Calculated properties

Within DFT-LDA, PbSnSi$_{2}$CGe$_{3}$ [Cm, #8] is found to have an electronic DOS in a window of about ±0.2 eV centered on the Fermi energy of 0.105 states/eV per atom.